Computed values

* Ni2GaGe3 in R3m: DFT (r2SCAN) shear modulus 45 GPa, Young's modulus 120 GPa
* SrSc2Hf4S12 in P-31m: r2SCAN+rVV10 shear modulus 26 GPa, Young's modulus 66 GPa
* ordered Sn0.875Ge1.125O3 in R3: DFT (r2SCAN) shear modulus 27 GPa, Young's modulus 65 GPa
* CsCaYTe3 in P2_1/m: r2SCAN+rVV10 shear modulus 19 GPa, Young's modulus 48 GPa